Calculated properties

| formula | space group | system | theory | remark | specific surface energy [J/m^2] |
|---|---|---|---|---|---|
| CrCoP(1 0 0) | Pnma, No. 62 | - | DFT-r2SCAN | - | 2.0 |
| WMo<sub>7</sub>(10-10) | R-3m, No. 166 | - | DFT-r2SCAN | - | 3.2 |
| Na<sub>2</sub>ZnSnS<sub>4</sub>(1 2 1) | I-4, No. 82 | - | DFT-r2SCAN | - | 0.5 |
| Pd<sub>15</sub>P<sub>2</sub>(20-25) | R-3, No. 148 | - | r2SCAN+rVV10 | - | 1.8 |
| Ag<sub>2</sub>In<sub>2</sub>Se<sub>3</sub>S(1 1 0) | C2, No. 5 | - | r2SCAN+rVV10 | - | 0.5 |
| HfZn<sub>2</sub>Al(1 1 1) | P4/mmm, No. 123 | - | DFT-r2SCAN | - | 1.9 |
| AuGeTe(0 1 0) | Pca2<sub>1</sub>, No. 29 | - | r2SCAN+rVV10 | - | 0.4 |
| Zr7Pt3 | P63mc | (10-12) surface | DFT-r2SCAN | - | 1.8 |
| KBi<sub>5</sub>Nb<sub>4</sub>O<sub>18</sub>(0 1 0) | Cm, No. 8 | - | DFT-r2SCAN | - | 0.8 |
| gamma-indium sesquiselenide(10-10) | - | - | r2SCAN+rVV10 | - | 0.5 |
| ZrMoMn(1 0 1) | Cmcm, No. 63 | - | DFT-r2SCAN | - | 2.2 |
| LiMn<sub>3</sub>O<sub>6</sub>(0 1 0) | Cm, No. 8 | - | DFT-r2SCAN | - | 1.8 |
| Zn<sub>16</sub>Si<sub>16</sub>Sb<sub>31</sub>N(1 1 0) | C2, No. 5 | - | DFT-r2SCAN | may be polar | 0.7 |
| cubic SrSnO3 | Pm-3m | (210) surface | DFT-r2SCAN | - | 1.5 |
| tetragonal tungsten monoboride(1 0 5) | - | - | DFT-r2SCAN | - | 2.9 |
| Y<sub>8</sub>As<sub>4</sub>S<sub>3</sub>(0 1 0) | C2/m, No. 12 | - | r2SCAN+rVV10 | - | 0.9 |